Calculated properties

r2SCAN+rVV10 run on 4H-polytype SiC(11-20) otherwise covered by H, reaction C2H2(g) → C2H2* (addition to dangling bonds; one C atom bonds to each site) at two top atoms that surface each other across a trough (bare Si and bare C), in-plane supercell area 1.07 nm² finished: r(C-Si), bond formed, in the product geometry = 1.87 angstrom, product-state bond length of the newly formed C–C bond = 1.51 angstrom
r2SCAN+rVV10 run on low-cristobalite SiO2(101) with 4.9 F per nm², ligand transfer F* + Zn(CH3)2 → CH3* + ZnF(CH3), which hands CH3 to a top Si atom (originally bonded to 3 O and 1 F), 1.63 nm² slab cell finished: r(C–Si) for the newly formed bond, product = 1.83 angstrom